* TiN in Fm-3m, free-standing 1.2 nm thick (110) film, 8 atomic layers: r2SCAN meta-GGA geometry-optimised interlayer separation (layers 1 and 2 from the top) 1.327 Å, geometry-optimised interlayer separation (layers 2 and 3 from the top) 1.578 Å, geometry-optimised interlayer separation (layers 3 and 4 from the top) 1.494 Å
* the reaction Mo(CH3C(CH2)(CH3)N)* → Mo* + CH3C(CH2)(CH3)N* on Si-terminated hexagonal MoSi2(10-11): harmonic transition-state theory on rev-vdW-DF2 (remark: this method missed its lab check on barriers; the saddle has no imaginary mode on a rigid slab; the surface itself rearranges; the barrier may be too low, as DFT didn't follow the whole path; a much lower path may exist) decadic logarithm of the forward rate coefficient in s⁻¹ at 200 °C -4.9, decadic logarithm of the forward rate coefficient in s⁻¹ at 300 °C -1.9, decadic logarithm of the forward rate coefficient in s⁻¹ at 400 °C 0.2, log₁₀(k_−1/s⁻¹), reverse step, per site with θ = 1 for each reacting adsorbate, T = 300 °C 5.0
* alpha-aluminium oxide, beryllium atom occupying an aluminum lattice site, defect charge +3, Be in a relaxed off-site position, scattering by free carriers excluded, 1e20 defects per cm³: PBEsol (partly with r2SCAN force constants) + T-matrix and Boltzmann transport (remark: the same calculation in r2SCAN missed its lab check on dopants that give free carriers; the defect's scattering is probably a little low) κ_lat perpendicular to c at 300 K 26.6 W/m-K, c-axis lattice thermal conductivity κL at 300 K 27.2 W/m-K
* the gas-phase ion-pair formation e⁻ + IrMe(CO)2 → IrMe(CO)⁻ + CO⁺ + e⁻: ωB97M-V//ωB97X-D3(BJ) (remark: not checked against measurements) minimum energy thermochemically required for the reaction at 0 K 13.94 eV
* N + I system (two neutral atoms in free space), lowest state found, repulsive part of V(R), classical collision of moving I with stationary N, lab-frame projectile energy: scalar-relativistic r2SCAN (remark: not checked against measurements) nuclear stopping cross-section Sn(E) at E = 1006 eV 569 eV Å², nuclear stopping cross-section Sn(E) at E = 3018 eV 983 eV Å², nuclear stopping cross-section Sn(E) at E = 10060 eV 1560 eV Å², nuclear stopping cross-section Sn(E) at E = 30180 eV 2080 eV Å²
* aqueous-phase oxidation of SiH2(OH)-Ge(SiH3)3 (a cluster representing SiGe) at the Si-Ge bond by the HO2⁻ ion, stepwise oxidative pathway, 1 M etchant, 3 added explicit waters: B3LYP-D4/C-PCM (remark: this method missed its lab check; ωB97M-V's barriers for Ge and SiGe are far above those from measured etch rates) ΔG(lower → upper point) at T = 25 °C using the barrier-determining pair from ωB97M-V 42.0 kJ mol⁻¹
* surface reaction CH3CH2CH2_ads → CH3CH2CH_ads + H_ads on single-crystal Ru(0001): optB88-vdW//rev-vdW-DF2 (remark: not checked against measurements) reaction energy at infinite separation of the adsorbed species -0.45 eV
* surface reaction SiI2(CH3)2_ads → SiI(CH3)2_ads + I_ads on single-crystal Cu(111): harmonic transition-state theory on optB88-vdW//rev-vdW-DF2 (remark: the same calculation in rev-vdW-DF2 missed its lab check on barriers; an adsorbate has partly split) log₁₀(k_−1/s⁻¹), reverse step, per site with θ = 1 for each reacting adsorbate, T = 300 °C -2.0
* amorphous In-Ga-Zn oxide (In:Ga:Zn = 2:1:2), O atom (bonded to 1 In and 3 Zn at 1.91 to 2.15 Å), defect-free, quenched sample 3: r2SCAN meta-GGA (remark: such values missed their lab check; a learned potential made the glass; the sign means little, as η is near 1) NQCC C_Q for ¹⁷O 2.49 MHz, asymmetry ηQ of the quadrupole coupling tensor 0.90
* the gas-phase dissociative ionization e⁻ + Pd(allyl)(OH) → Pd(OH)⁺ + allyl + 2 e⁻: CCSD(T)//ωB97X-D3(BJ) (remark: not checked against measurements; a large triples correction) minimum energy thermochemically required for the reaction at 0 K 12.06 eV
* hydrogenated amorphous silicon carbonitride (SiCN:H) with 39% H (modelled as Si36N22C28H54), reaction Si-CH3 + HF → Si-F + CH4 of one molecule with one Si-CH3 bond, mean over 3 typical bonds: PBE0-D3(BJ) on r2SCAN+rVV10 geometries (remark: barely checked against measurements; the glass is a bond-switching model; probably about 0.2 eV too low, to judge by coupled cluster on molecules) ETS (vs. free gas + empty glass) 1.59 eV, transition-state energy above the molecule's lowest state beside the bond 1.77 eV
* H loss from adsorbed C2H2 to give CHC* and H* on Al/Ni-terminated NiAl(110) with 12.8 atoms/nm² of predeposited Al, slab area 0.94 × 10⁻¹⁴ cm² per cell: optB88-vdW//rev-vdW-DF2 (remark: the same calculation in rev-vdW-DF2 missed its lab check on clean surfaces' barriers; an adsorbed state may be short-lived; the barrier may be too high, as the path starts above the reactants' lowest state) reverse Ea relative to isolated adsorbed products 0.73 eV
* Si-H bond oxidation by HO2⁻ in water (Si cluster model SiH2(SiH3)-H), stepwise oxidative pathway, 1 M etchant, 3 added explicit waters: r2SCAN-D4/SMD//B3LYP-D4 (remark: this method missed its lab check; the change with temperature is unreliable) common logarithm of the transition-state theory (TST) rate per bond per second in 1 molar etchant at 80 °C 5.9
* TiO2 in the rutile structure with Ti partially replaced by Ca and Ta (1 and 2, respectively, in 8 formula units), lowest-energy config. found, stress = 0, SG Cm, ideal rutile axes, a ≤ b: DFT-LDA (remark: not checked against measurements; the cell is polar, so this may be a frozen ferroelectric's response; undoped rutile TiO2 comes out much too soft; includes local shifts around the defects) ionic polarization P_ion (nominal charges) 11.0 μC cm⁻²
* amorphous multicomponent oxide with In, Ga and Zn cations in a mole ratio of 4:2:3, O atom (bonded to 1 In and 2 Zn; 3.79 Å from the defect) at an O vacancy (charge +2; the missing O was bonded to 1 In, 1 Ga and 1 Zn; nearest metals Zn at 2.1 Å, Ga at 2.4 Å, In at 2.5 Å, In at 3.0 Å and Zn at 3.0 Å): r2SCAN meta-GGA (remark: not checked against measurements; a learned potential made the glass; without the cell's charged background, about 0.2 eV higher per unit of positive charge; with the core hole its sign may differ) initial-state chemical shift of the O 1s binding energy from its mean in the defect-free film -0.34 eV, initial-state O 1s core-level binding energy shift relative to the same atom in the defect-free structure -0.02 eV
* bare tungsten(110), reaction [C5H14NSi]* + Hf(MeCp)2Me(OMe) → Me* + [C5H14NSi]Hf(MeCp)2(OMe)* (Hf(MeCp)2Me(OMe) = methoxo(methyl)bis(methylcyclopentadienyl)hafnium) at a full inhibitor layer of (dimethylamino)trimethylsilane (bound by SiMe3(NMe2) → SiC5H14N* + ½ H2; 2.0 per nm²), 1.48 nm² of surface per supercell: optB88-vdW//r2SCAN+rVV10 (remark: not checked against measurements; other bonds change too) ΔE_rxn (separated reactants → adsorbed products) -0.13 eV
* ligand substitution reaction [Ga(H2O)6]³⁺ + C2H3N → [Ga(C2H3N)(H2O)5]³⁺ + H2O in water, ligand, in any protonation state: acetonitrile: ωB97M-V/SMD//B3LYP-D4 with 12 explicit outer waters plus a DLPNO-CCSD(T) correction found without them (remark: the same calculation in ωB97M-V/SMD missed its lab check; the method's mean absolute error on like measurements is 2.3 log units; a structure keeps a stray imaginary mode) lg K for complex formation at 25 °C -3.5
* Ga(C2H8N2)(OH)(H2O)3²⁺ (aq), octahedral, singlet, ligand bound by 2 amine N; ligand, in any protonation state: ethylenediamine: ωB97M-V/SMD//B3LYP-D4 with 12 explicit outer waters net IAO charge on the outer-sphere waters 0.38 e
* amorphous InGaZnO4 quenched at 270 K/ps, O atom (bonded to 1 In and 2 Ga; 3.56 Å from the defect) at interstitial H (charge +1; as a hydroxyl; nearest metals Ga at 2.3 Å, Zn at 2.5 Å, Zn at 2.6 Å, Ga at 2.6 Å and Zn at 2.8 Å): HSE06 on r2SCAN geometries (remark: such values missed their lab check; a learned potential made the glass; includes a lasting rearrangement of the glass) NQCC C_Q for ¹⁷O 5.98 MHz
* CCCC* → 2 C2* on Ir(111): rev-vdW-DF2 (remark: this method missed its lab check) energy barrier for the surface reaction from the adsorbed initial state 1.37 eV
* Ru2B3 in P63/mmc, No. 194, structure optimized with r2SCAN: r2SCAN with spin–orbit coupling + Boltzmann transport with a constant mean free path (remark: the same calculation in r2SCAN missed its lab check) apparent carrier concentration from the magnitude of the mean Hall coefficient at 295 K 2.83 ×10²² cm⁻³, Hall mobility μH at 295 K per nanometer of mean free path 1.49 cm²/Vs
* Al(CH3)3 on Cl-capped Si(111) (one Cl per top Si), adsorbed as the whole molecule, 0.87 per square nanometre: ωB97M-V//r2SCAN+rVV10 (remark: not checked against measurements; at best metastable, as a reacted form is lower in r2SCAN+rVV10) E(adsorbate/surface) − E(surface) − ½E(Al2Me6) 0.06 eV
* aqueous reaction of water with SiF3-NHSiH3 (a model cluster for silicon nitride) that breaks the Si–N bond with the help of H2PO4⁻, explicit solvation by 3 further H2O, 1 mol dm⁻³ etchant, by an associative mechanism: PBE0-D3(BJ)/SMD//B3LYP-D4 (remark: this method missed its lab check; the change with temperature is unreliable; ωB97M-V's Si-N barriers are far below those from measured etch rates) common logarithm of the transition-state theory (TST) rate per bond per second in 1 molar etchant at 80 °C 6.5, common logarithm of the transition-state theory (TST) rate per bond per second in 1 molar etchant at 160 °C 7.3
* the gas-phase dissociation WF5(OSiMe3) → WF4(OSiMe3) + F: B2GP-PLYP-D3(BJ)//ωB97X-D3(BJ) (remark: not checked against measurements) bond dissociation energy (BDE) at 0 K 5.05 eV